Calculated properties

Calculations on AlVWO6 in Cmmm with r2SCAN+U yield a G of 117 GPa and a Young's modulus of elasticity of 300 GPa.
Calculations on BaHfS3 in R-3 with r2SCAN meta-GGA yield a G of 19 GPa and a Young's modulus of elasticity of 51 GPa.
Calculations on Gd2O3 in C2/m with r2SCAN meta-GGA yield a G of 59 GPa and a Young's modulus of elasticity of 156 GPa. When Gd2O3 (monoclinic, C2/m) is measured, the shear modulus is 58 GPa (polycrystal, 293 K, zero porosity, read from graph). When Gd2O3 (phase not stated) is measured, the Young's modulus is 124 GPa (ceramic, containing about 2% Tb, sintered at 1500 C).
Calculations on Hg2TeI2 in P212121 with r2SCAN+rVV10 yield a G of 5 GPa and a Young's modulus of elasticity of 13 GPa.
With r2SCAN+rVV10, we obtain for MgIn4P4Te in R3m a G of 27 GPa and a Young's modulus of elasticity of 71 GPa.
With r2SCAN meta-GGA, we obtain for Cs6Cu2Si2Te7Se in Pm a G of 6 GPa and a Young's modulus of elasticity of 15 GPa.
With r2SCAN meta-GGA, we obtain for LiLa2O2(AsO4) in P-1 a G of 46 GPa and a Young's modulus of elasticity of 120 GPa.
With r2SCAN meta-GGA, we obtain for Tl3Er7In6O24 in R-3 a G of 55 GPa and a Young's modulus of elasticity of 147 GPa.
With r2SCAN meta-GGA, we obtain for V4S7 in P2_1/m a G of 19 GPa and a Young's modulus of elasticity of 47 GPa.
Calculations on Li4IrH5 in I4/m with r2SCAN meta-GGA yield a G of 36 GPa and a Young's modulus of elasticity of 87 GPa.
Calculations on 2H-tungsten ditelluride with r2SCAN+rVV10 yield a G of 32 GPa and a Young's modulus of elasticity of 77 GPa. As measured, WTe2 (Pmn21) has a Young's modulus of 149.1 GPa (monolayer).
Calculations on In4Ge4Si4AsP3 in Cm with r2SCAN+rVV10 yield a G of 45 GPa and a Young's modulus of elasticity of 112 GPa.